With r2SCAN+rVV10, we obtain for CdCl6KSb (P312, no. 149) a calculated minimum direct band gap with spin-orbit coupling of 3.39 eV.
With r²SCAN, we obtain for BaCaNb4O12 (P4/mmm, no. 123) a barium electric field gradient (V_zz) of 2.38 ×10²¹ V/m², an EFG asymmetry parameter η at the Ba site of 0.06, a size of the Ba NMR quadrupolar coupling C_Q of 13.6 MHz, a max. NQR freq. (Ba) of 6.80 MHz, a calcium electric field gradient (V_zz) of -0.39 ×10²¹ V/m² and an EFG asymmetry parameter η at the Ca site of 0.09.